Simulation summary

DFT-r2SCAN predicts that O3RuTi in Cc, #9 has a hole conductivity effective mass (directional harmonic mean) of 2.063 m_e and an energy relative to the R3c phase of -2.45 meV/atom.
DFT-PBE predicts that cubic perovskite O3PbZr has a modulus of rigidity (Hill average) of 78.14 GPa, a polycrystalline Young's modulus (Hill) of 201.0 GPa, a c11 of 294.1 GPa, a c12 of 88.16 GPa and a c44 of 64.89 GPa. Experimentally, O3PbZr (Pm-3m) has a C11 of 212.3 GPa (cubic perovskite, single crystal, paraelectric phase, about 151 K above the antiferroelectric transition, Brillouin light scattering) and a C44 of 71.3 GPa (cubic perovskite, single crystal, paraelectric phase, about 151 K above the antiferroelectric transition, Brillouin light scattering).
PET-OMAD-S (machine-learned potential) gives TiTa2Nb2N5 in I4/mmm a volume of 10.3 Å^3/atom.
PET-MAD-S 1.6 (machine-learned potential) predicts that CF5Y3 in P-62m, #189 has a formation energy of -3.17 eV atom⁻¹.